Pd3MnTi4 (space group P4/mmm, no. 123)
functional: r2SCAN
remark: the magnetic order is undecided
magnetic moment: 0.00 μB per atom